Calculated properties

[WC] orthorhombic GeO8SiSn2 [Pmmm] (remark: doubtful: it includes the strain energy of another functional's geometry): energy of mixing ΔE_mix (reference states: SnGeO4 and SnSiO4, both in space group Pmmm) = -1.289 meV atom⁻¹
[DFT-PBEsol] trigonal CoCuNb2Sn2 [P3m1], (11-20) surface, slab thickness = 8.7 Å: γ_surf = 1.66 J m⁻²